According to LAK on r²SCAN geometries, an In atom (bonded to 6 O; 2.72 Å from the defect) at interstitial H (charge +1; as a hydroxyl; nearest metals Zn at 2.3 Å, Zn at 2.4 Å, In at 2.5 Å, Zn at 2.5 Å and Zn at 2.6 Å) in amorphous InZnO_x (In/Zn = 1/2) (remark: such values missed their lab check, which had only other elements; a learned potential made the glass) has a nuclear quadrupole interaction constant C_Q(¹¹⁵In) of -91 MHz.
At the LAK on r²SCAN geometries level, an In atom (bonded to 5 O; to 6 O without the defect; 2.45 Å from the defect) at an O vacancy (charge 0; the missing O was bonded to 3 In; nearest metals In at 1.8 Å, In at 1.9 Å, In at 2.4 Å, Zn at 3.0 Å and In at 3.8 Å) in amorphous InZnO_x (In/Zn = 5/1) (remark: such values missed their lab check, which had only other elements; a learned potential made the glass; the sign means little, as η is near 1) shows a nuclear quadrupole interaction constant C_Q(¹¹⁵In) of -242 MHz.
At the PBEsol on r²SCAN geometries level, vacancy-assisted Zn migration in TiRu (Pm-3m, no. 221) (replacing ruthenium, with a ruthenium-site vacancy as its partner) (remark: the same calculation in r2SCAN missed its lab check; an upper bound) shows an activation energy of diffusion at a fixed vacancy concentration of 4.03 eV.
At the rev-vdW-DF2 level, atomic H adsorbed on Si-terminated CoSi2(111) precovered with 6.1 H per nm² (1.49 nm² cell) shows a q_Bader(ads) of -0.63 e, a change in work function due to adsorption of 0.07 eV and a largest harmonic frequency of the adsorbed species of 2013 cm^-1.
According to ωB97X-D3(BJ), gaseous BMe2(CH2Ph)⁻ (doublet, rearranged, anion of: (benzyl)dimethylborane) (remark: the ion is at best metastable) has a minimum internuclear distance r_min(B–C) of 1.570 angstrom.
According to r²SCAN+rVV10//rev-vdW-DF2, the reaction Al(C2H5)3Cl* → Al(C2H5)2Cl* + C2H5* on Al/Cu-terminated θ-CuAl2(101) (remark: the same calculation in rev-vdW-DF2 missed its lab check; an earlier saddle may be higher; only an estimate, as no saddle converged) has an activation barrier relative to the adsorbed reactant of 0.16 eV.
At the rev-vdW-DF2 level, the Langmuir–Hinshelwood step Ni(CH2CHCH2)* + H* → Ni* + CH3CHCH2* on Al-terminated NiAl(100) (remark: this method puts whole depositions too far uphill) shows a ΔEr (each adsorbed species calculated separately) of 0.28 eV.
At the r²SCAN-D4//ωB97X-D3(BJ) level, gaseous Co(vtms)(CO)2(NO) (name: dicarbonyl(nitrosyl)(vinyltrimethylsilane)cobalt) (remark: not checked against measurements; the double hybrid and the other functionals disagree) shows a vertical electron affinity (VEA) of 0.64 eV.
At the G0W0@ωB97X-D3(BJ)//ωB97X-D3(BJ) level, gaseous PH2(NCO) (name: (isocyanato)phosphine) (remark: not checked against measurements) shows a BE of occupied level 9 (levels counted from the highest, degeneracies grouped) of 22.4 eV, a BE of occupied level 10 (levels counted from the highest, degeneracies grouped) of 29.5 eV and a BE of occupied level 11 (levels counted from the highest, degeneracies grouped) of 34.1 eV.
According to r²SCAN+rVV10, the reaction Si-H + CH3OH → Si-OCH3 + H2 of one molecule with one Si-H bond in amorphous Si:H at 10 at.% H concentration (cell composition H12Si108) (one 1.49 Å bond taken as representative, with the attacked Si bonded to 1 H and 3 Si and the leaving H bonded to 1 Si) (remark: barely checked against measurements; a learned potential made the glass; probably about 0.2 eV too low, to judge by coupled cluster on molecules) has an activation energy relative to the molecule's lowest-energy state next to the bond of 2.24 eV.
At the GGA-PBEsol level, Li-segregated Cu(111)/Ru(0001) coincidence interface (1 solute per 0.72 nm², 13:12 surface unit cell match, twist angle 16.1°, Ru strain -2.7% and -2.7%) (remark: the same calculation in r2SCAN missed its lab check; an idealized interface, with no sites tried inside the Ru; the conductor would break within itself first) shows a Rice-Wang change in work of separation per solute atom, solute on the Cu fracture surface (negative if embrittling) of -0.64 eV.
According to r2SCAN meta-GGA, a Zn atom (bonded to 4 O; 3.77 Å from the defect) at interstitial H (charge -1; as a hydroxyl; nearest metals Zn at 2.3 Å, Zn at 2.5 Å, Zn at 2.7 Å, In at 2.7 Å and In at 2.7 Å) in amorphous InZnO_x (In/Zn = 1/3) (remark: such values missed their lab check; a learned potential made the glass; it may ionize in a larger cell; metals trap two of the electrons, and in HSE06 such forms are almost never as stable as charge +1) has a C_Q (e²qQ/h) of ⁶⁷Zn of 15.6 MHz and an EFG tensor asymmetry of 0.21.